DFT results

- low-density a-InGaZnO4 (ρ = 5.53 g/cm³), Ga atom (bonded to 4 O; 3.53 Å from the defect) at an O vacancy holding one H (charge +1; as H on metal; the missing O was bonded to 1 In and 2 Ga; nearest metals Ga at 1.7 Å, In at 2.2 Å, Ga at 2.5 Å, Zn at 3.0 Å and Ga at 3.5 Å): r2SCAN (remark: such values missed their lab check; a learned potential made the glass) ⁷¹Ga C_Q 12.3 MHz, quadrupole asymmetry parameter η 0.71
- bare monoclinic HfO2(-111), Si atom (in C6H16NSi; bonded to 2 H and N, and to O of the surface) of reacted SiH3(NiPr2) (split into C6H16NSi (on O) and H (on Hf)), coverage 0.76 per nm²: r²SCAN on r²SCAN+rVV10 geometries (remark: other products may be lower) Bader charge on Si in the ground state 2.89 e, final-state Bader charge of Si, including the core-hole charge 2.49 e, Bader electrons gained by the adsorbate upon core-hole creation (overestimates the charge transfer) 0.29
- Ge dangling bond back-bonded to three O atoms near the GeO2/Ge(001) interface, 3.7 Å into the amorphous GeO2 from interface 2, total charge 0, reaction: Ge-H + HF → Ge-F + H2: HSE06 (remark: one path at one site in one model; not checked against measurements) activation energy of the forward reaction 1.90 eV, reverse energy barrier 1.84 eV, reaction energy 0.06 eV
- NO adsorbed on Ru(10-11): optB88-vdW//rev-vdW-DF2 (remark: the same calculation in rev-vdW-DF2 missed its lab check) adsorption energy E_ads (negative = bound) -2.99 eV, formation energy relative to NH3(g), H2O(g) and H2(g) 1.11 eV
- bare copper(111), reaction [C2H5O]* + Hf(NEtMe)4 → NEtMe* + [C2H5O]Hf(NEtMe)3 (Hf(NEtMe)4 = tetrakis(ethylmethylamido)hafnium) at a full inhibitor layer of ethanol (bound by EtOH → C2H5O* + ½ H2; 4.7 per nm²), 1.48 nm² cell, gas at 10 Pa: transition-state theory on r²SCAN+rVV10 (remark: not checked against measurements; a surface atom is drawn up, over an unknown barrier; from a constrained structure, not a true saddle; with estimated vibrations) log10 of the backward rate constant (s⁻¹) at 250 °C 9.2
- aqueous [Zn(C3H4N2)(H2O)5]²⁺, octahedral, singlet, ligand bound by 1 ring N, protonated at ring N; ligand, in any protonation state: imidazole: ωB97M-V/SMD//B3LYP-D4 with no outer waters Zn–N(ring) Wiberg bond index 0.18, lowest Zn–H2O bond order (Wiberg) 0.10, Zn–H₂O Wiberg bond order (highest value) 0.11
- gas-phase reaction cyclo[CH2CH2CH2CH2CH2CH2CH2CH2] → cyclo[CH2CH2CH2CH2CH2CH2CHCH] + H2: ωB97M-V//PBE0-D3(BJ) (remark: this method missed its lab check on main-group barriers) one-step enthalpy of activation, 298 K 480.5 kJ/mol
- alpha-quartz silicon(IV) oxide (P3221), point defect Te_O, charge 0, atom: Si with 3 O at 1.61 to 1.62 Å and 1 Te at 2.40 Å, 2.4 Å from the defect: HSE06 ΔSCF on r²SCAN geometries (remark: such values missed their lab check; the frozen core may make Si's shifts 10 to 20% too large) ΔE_B(Si 2p) relative to the perfect crystal -0.70 eV
- CH3CHO adsorbed on Al/Co-terminated CoAl(110): optB88-vdW//rev-vdW-DF2 (remark: the same calculation in rev-vdW-DF2 missed its lab check on binding energies) Gibbs free energy change on adsorption (harmonic) at 200 °C and 10 Pa -0.10 eV, Gibbs free energy change on adsorption (harmonic) at 300 °C and 10 Pa 0.18 eV, Gibbs free energy change on adsorption (harmonic) at 400 °C and 10 Pa 0.46 eV
- 4H-SiC (P63mc), B on C's site, on the 2a site with 4 Si neighbours at a mean 1.89 Å: r²SCAN with HSE06 band edges (remark: a further charge may be stable; this method missed its lab check) maximum stable charge state 0.00 e, lower end of the stable charge-state range -1 e
- the gas-phase dissociation MoCpH(CO)⁺ → MoCpH⁺ + CO: ωB97M-V//ωB97X-D3(BJ) (remark: not checked against measurements) energy of dissociation at 0 K 1.35 eV
- Ti5Si3 (pentatitanium trisilicide) (P63/mcm), random vacancies on the Ti sublattice, 6.2 per 100 lattice sites, or 10% of the Ti sites: PBEsol root-mean-square displacement of atoms from their ideal lattice positions 0.09 Å, largest principal strain against the perfect crystal at equal volume (in any cell, uncertain by up to 2 points) 0.8 %